First-principles data

Within SCAN, PbTiCSn (P3m1) is found to have an average DOS within approximately ±0.2 eV of the Fermi level of 0.572 states/eV per atom.